{"formula": "Ni at the coincidence interface of Ru(0001) with Ti(0001)", "case": "one solute atom per 1.01 nm², matched at 16:13 surface cells, rotated by 13.9°, Ti strained by 2.2% and 2.2%", "xc": "r2SCAN meta-GGA", "remark": "not checked against measurements; an idealized interface, with no sites tried inside the Ti; the conductor would break within itself first", "E_seg^FS (solute on the Ti fracture surface vs. substitutional in bulk Ru, negative if bound) [eV]": -0.25}
{"formula": "zinc at the coincidence-lattice interface between Ru(0001) and the N-terminated (0001) face of WC-type TaN", "case": "one solute per 1.01 nm² of interface, lattice-matched at 16:13 surface cells with a 13.9° twist, mismatch strain of 2.2% and 2.2% taken up by TaN", "xc": "r2SCAN meta-GGA", "remark": "not checked against measurements; an idealized interface, with no sites tried inside the TaN; the fracture surfaces are metastable", "free-surface segregation energy, solute on the TaN fracture surface, referenced to a substitutional site in bulk ruthenium (negative if bound) [eV]": -0.67}